formula; symmetry; case; theory; remark; mean electron effective mass [electron masses]
KHgN₃O₆; R3, #146; -; DFT (r2SCAN); doubtful: two programs disagree under PBEsol; 0.57
CdHg₃S₄; P4̄3m, #215; in the MgHg₃S₄ lattice; TASK; -; 0.11
AgCdAsS₄; I4̄, #82; -; EV93; -; 0.44
CuPN₂; I4̄2d, #122; -2.4% uniaxial deformation along [001], cell otherwise fixed; WC; -; 0.40
Si₂H₈NO₂P; P2₁/c, #14; -; DFT (LDA); -; 1.23
LaScO₃; P3m1, #156; -; DFT (r2SCAN); -; 1.03
InSbSSe2; P3m1; -1% uniaxial strain along [11-20]; DFT (LDA); -; 0.17
InGaAl₄Se₆; Cm, #8; strained +2.25% in shear between [010] and [001]; r2SCAN+D3(BJ); doubtful; 0.53
Cs₂InBiBr₆; Fm3̄m, #225; -; BEEF-vdW; -; 0.23
Hg₃PI₃; Pm, #6; -; DFT (r2SCAN); -; 0.13
C6H8As2; P21/c; at 2 GPa; HISS+SOC; -; 0.46
C₁₀H₁₄MgN₄O₈; P1̄, #2; under 2 GPa; DFT (LDA); doubtful; 2.14